First-principles data

Task: estimate the WC result for tetragonal Ti₂HfBi in P4/mmm, no. 123 (on the lattice of Ti2TaBi).
Answer: density of states within about 0.2 eV of the Fermi energy 1.133 states/eV per atom and mean Fermi speed 2.293 10⁵ m/s

Q: What does HSE12 give for cubic NbOsP in F4̄3m, no. 216?
A: The mean atomic volume is 17 Å3/atom.

Task: estimate the HSE06 result for cubic CdGa₂O₄ (cadmium gallate) in Fd3̄m, no. 227 (on the lattice of ZnGa2O4).
Answer: lowest optical phonon frequency at Γ (imaginary shown as negative) 138.3 1/cm

Q: What does r2SCAN give for tetragonal K₂HgSiSe₄ in I4̄2m, no. 121 (+2.4% uniaxial strain along [001], other dimensions held)?
A: The ΔE vs. the undeformed cell is 3.738 meV atom⁻¹ and the σ (uniaxial, tension positive) is 1.791 GPa.

Q: What does HSE06 give for trigonal Hg₄SiGe₃Te₄ in P3m1, no. 156 (-2.25% biaxial strain in the (0001) plane, other dimensions held) (remark: doubtful)?
A: The ΔE vs. the undeformed cell is 5.050 meV atom⁻¹.

Task: estimate the WC result for rutile MoO2 in P42/mnm.
Answer: magnetization M 0.6 μB/atom

Task: estimate the PET-OMat-S (machine-learned potential) result for ferroelectric lithium niobate in R3c, no. 161 (-1% biaxial strain in the (11-20) plane).
Answer: ΔE vs. the undeformed cell 1.630 meV atom⁻¹ and average in-plane stress (σxx + σyy)/2 (tensile > 0) -2.321 GPa

Task: estimate the PET-MAD-S 1.6 (machine-learned potential) result for cubic LiZrRhSn in F4̄3m, no. 216.
Answer: isotropic aggregate VP 4.859 km/s, vt (polycrystal) 2.525 km/s and Debye temperature from elastic constants 328.3 K

Q: What does MACE-MPA-0 (machine-learned potential) give for tetragonal ScY₂AlN₄ in I4̄, no. 82?
A: The mean atomic volume is 15 Å3/atom.

Q: What does HSE06 give for trigonal Al₆As₅Sb in P3m1, no. 156 (+3% biaxial strain in the (0001) plane)?
A: The theoretical direct band gap is 1.374 eV.

Q: What does r2SCAN give for K2HfRuO6 in Fm-3m?
A: The magnetization M is 0.2 μB/atom.

Q: What does r2SCAN give for rhombohedral FrKBr₂ in R3̄m, no. 166?
A: The maximum zone-centre vibrational frequency of the computational cell is 116.7 1/cm.

Q: What does HSE06 give for orthorhombic Mg₃Hf₂ZrIr₃In₃ in Imm2, no. 44?
A: The theoretical band-gap energy is 1.2 eV.

Q: What does HSE06+BSE give for trigonal TlSnGaF₆ in P3, no. 143?
A: The lowest direct exciton binding energy is 0.916 eV, the lowest bright exciton energy is 4.401 eV and the BSE refractive index at 589 nm is 1.906.

Q: What does r2SCAN give for orthorhombic Ta₃Nb₅Au₂ in Amm2, no. 38 (at 2 GPa)?
A: The density of states within about 0.2 eV of the Fermi energy is 0.878 states/eV per atom.

Q: What does PET-OMat-S (machine-learned potential) give for Er2PdAg in P4/mmm?
A: The Voigt–Reuss–Hill shear modulus is 28.08 GPa, the VRH Young's modulus is 75.16 GPa, the single-crystal elastic constant C11 is 102.7 GPa, the single-crystal elastic constant C12 is 66.99 GPa, the single-crystal elastic constant C13 is 60.76 GPa and the single-crystal elastic constant C33 is 114.5 GPa.

Q: What does r2SCAN give for tetragonal Rb₂NaIrCl₆ in I4/m, no. 87?
A: The lowest optical phonon frequency at Γ (imaginary shown as negative) is 23.22 1/cm, the mean clamped-ion dielectric constant is 2.995 and the static refractive index n(0) averaged over directions is 1.730.

Task: estimate the AM05 result for monoclinic Y₆AlGaSe₄ in C2/m, no. 12 (remark: doubtful: it includes the strain energy of another functional's geometry).
Answer: formation energy per atom -1.4 eV per atom

Task: estimate the MACE-MPA-0 (machine-learned potential) result for orthorhombic BaLu₂O₄ in Cmcm, no. 63.
Answer: mean atomic volume 15 Å3/atom

Q: What does GFN1-xTB (tight binding) give for hexagonal WMoS₄ in P6̄m2, no. 187 (+3% biaxial strain in the (0001) plane) (remark: doubtful: it relaxed to a cell whose proportions differ from the given one's by over 8%)?
A: The ΔE vs. the undeformed cell is 19.76 meV atom⁻¹ and the average in-plane stress (σxx + σyy)/2 (tensile > 0) is 5.804 GPa.

Q: What does r2SCAN give for monoclinic K₂PbZrTe₄ in P2/m, no. 10?
A: The formation energy per atom is -1.1 eV per atom.

Q: What does PBEsol give for tetragonal TiAu₃ in P4/mmm, no. 123?
A: The lowest optical phonon frequency at Γ (imaginary shown as negative) is 69.46 1/cm.

Q: What does vdW-DF-C09 give for AuSn in Pnma (remark: doubtful: it relaxed to a cell whose proportions differ from the given one's by over 8%; without LO-TO splitting)?
A: The highest optical phonon frequency at Γ is 161 1/cm.

Q: What does PBEsol give for tetragonal Au₂Sn in P4/nmm, no. 129?
A: The formation energy per atom is -0.1 eV per atom.

Q: What does MGGAC give for tetragonal CrRh₄ in I4/m, no. 87 (+0.5% uniaxial strain along [100])?
A: The magnetization M is 0.3 μB/atom.

Q: What does SG4 give for hcp palladium in P6₃/mmc, no. 194?
A: The lowest optical phonon frequency at Γ (imaginary shown as negative) is 73.21 1/cm.

Q: What does r2SCAN0 give for ScBiO4 in P2/c?
A: The theoretical direct band gap is 3.631 eV.

Q: What does PBEsol give for triclinic CdScAlSe₃Te in P1, no. 1?
A: The electron band mass is 0.50 mₑ.

Q: What does HSE06 give for monoclinic NaCd₂InSeS₃ in Cm, no. 8?
A: The theoretical band-gap energy is 2.4 eV.

Task: estimate the vdW-DF-cx result for 1T-manganese diselenide (+2.25% biaxial strain in the (0001) plane).
Answer: density of states within about 0.2 eV of the Fermi energy 0.357 states/eV per atom, mean Fermi speed 3.865 10⁵ m/s, spin polarization P close to the Fermi level 36.37 %, maximum spin magnetic moment on a single atom 3.286 μ_B, ΔE vs. the undeformed cell 5.436 meV atom⁻¹ and average in-plane stress (σxx + σyy)/2 (tensile > 0) 2.112 GPa
In experiments on unstrained MnSe2 (cubic, Pa-3), the ordered moment is 5 μB (for Mn, 4.2 K).

Task: estimate the HSE06 result for hexagonal RbAgTe in P6̄m2, no. 187 (on the lattice of CsAgTe).
Answer: theoretical direct band gap 1.141 eV

Q: What does PBEsol give for trigonal TiSi₂C₃ in P3m1, no. 156 (remark: without LO-TO splitting)?
A: The highest optical phonon frequency at Γ is 871 1/cm.